Computed values

HfSnO4 in #65 (-0.8% biaxial strain in the (010) plane, {110} in the parent tetragonal cell) was studied in PBEsol, where its lattice parameter a equals 6.720 Å, its lattice constant b equals 6.842 Å and its c equals 3.169 Å.
In substituting for Au in AuBe in P213 (25% In) was studied in PBEsol, where its lattice parameter a equals 4.740 Å and its average distance from the impurity site to the 7 nearest atoms equals 2.618 Å.
Within PBEsol, the Pd_Ag defect in Lu2IrAgBi2 in #160 (site fraction 1/4) is found to have a lattice parameter a of 4.665 Å, a c of 22.83 Å, an average distance from the impurity site to the 8 nearest atoms of 2.853 Å and a ΔV_atom/V_atom of -0.923 %.
Within r²SCAN, the C_N defect (site 4 of 4) in Hf5Zr2N7 in #166 (14.3% C-doped) is found to have a lattice parameter a of 3.219 Å, a c of 55.18 Å, an average distance from the impurity site to the 6 nearest atoms of 2.275 Å and a ΔV_atom/V_atom of 1.139 %.
The Al_Zn defect in schafarzikite-type ZnSb2O4 (site fraction 1/4) was studied in PBE, where its lattice parameter a equals 8.476 Å, its c equals 6.029 Å, its average distance from the impurity site to the 6 nearest atoms equals 1.945 Å and its ΔV_atom/V_atom equals -5.690 %.
Within PBEsol, Sc2ZnO4 in #160 is found to have a lattice parameter a of 3.359 Å and a c of 25.98 Å.
Ag substituting for Zn (site 2 of 5) in MgZn5O6 in P3m1 (1 in 15) was studied in PBEsol, where its lattice parameter a equals 3.254 Å, its c equals 15.66 Å, its average distance from the impurity site to the 4 nearest atoms equals 2.211 Å and its ΔV_atom/V_atom equals 1.442 %.
Sn2PbS3 in #164 was studied in PBE, where its lattice parameter a equals 4.167 Å, its c equals 10.21 Å, its volumetric mass density equals 5.850 g/cm³, its avg. NN distance r_NN equals 2.935 Å and its closest atom–atom distance equals 2.923 Å.